When a (10-10) slab of rhombohedral Cu3Ni3Ti2 (R32) (thickness t = 9.8 Å) is calculated with MACE-MPA-0 (machine-learned potential), the surface energy σ is 1.81 J m-2.
We ran HSE06 on a (100) slab of monoclinic Zn4PdPt (C2/m) (thickness t = 12.2 Å) (remark: doubtful: it includes the strain energy of another functional's geometry) and found that its surface energy σ is 0.91 J m-2.
We ran LDA on a (100) slab of monoclinic InPd2Sb (P2_1/c) (thickness t = 7.9 Å) (remark: doubtful: it includes the strain energy of another functional's geometry) and found that its surface energy σ is 1.32 J m-2.
When a (0001) slab of trigonal Au6GeBi2 (P-3m1) (thickness t = 12.3 Å) is calculated with PET-OMat-S (machine-learned potential), the surface energy σ is 0.49 J m-2.
We ran r2SCAN+rVV10 on the (0001) surface of Co2Ga2Sn (P-3m1) (14.6 Å film) and found that its surface energy σ is 1.86 J m-2.
We ran HSE03 on the (110) surface of WAlO4 (C2/m) (14.5 Å film) (remark: doubtful: it includes the strain energy of another functional's geometry) and found that its surface energy σ is 1.51 J m-2.
When the (100) surface of CaMgSb2 (Pmmn) (6.5 Å film) is calculated with PBEsol, the surface energy σ is 0.88 J m-2.
We ran r2SCAN on a (100) slab of tetragonal Rh3Cr (I4/mmm) (thickness t = 5.6 Å) (remark: doubtful: it includes the strain energy of another functional's geometry) and found that its surface energy σ is 2.38 J m-2.
We ran PBEsol on the (100) surface of Pt3Pd7 (C2/m) (13.7 Å film) and found that its surface energy σ is 2.19 J m-2.
We ran r2SCAN+SOC on a (010) slab of orthorhombic WYN3 (Pmc2_1) (thickness t = 11.8 Å) (remark: doubtful: it includes the strain energy of another functional's geometry) and found that its surface energy σ is 1.06 J m-2.
When a (11-20) slab of rhombohedral Y3N2 (R-3m) (thickness t = 5.2 Å) is calculated with r2SCAN+SOC (remark: doubtful: it includes the strain energy of another functional's geometry), the surface energy σ is 1.55 J m-2.
We ran MACE-MPA-0 (machine-learned potential) on a (11-20) slab of trigonal ZnHg2CdS4 (P3m1) (thickness t = 8.1 Å) and found that its surface energy σ is 0.18 J m-2.
We ran MACE-MPA-0 (machine-learned potential) on a (100) slab of tetragonal AgLaOSe (P4/nmm) (thickness t = 10.2 Å) and found that its surface energy σ is 0.80 J m-2.
We ran PBEsol on a (100) slab of triclinic CoLaN3 (P-1) (thickness t = 8.1 Å) and found that its surface energy σ is 0.63 J m-2.
We ran HSE06 on a (110) slab of tetragonal TiHf2Mg2 (I4/mmm) (thickness t = 8.5 Å) (remark: doubtful: it includes the strain energy of another functional's geometry) and found that its surface energy σ is 1.51 J m-2.
We ran HISS on a (10-10) slab of hexagonal Pt2Co (P-62m) (thickness t = 18.9 Å) (remark: doubtful: it includes the strain energy of another functional's geometry) and found that its surface energy σ is 0.22 J m-2.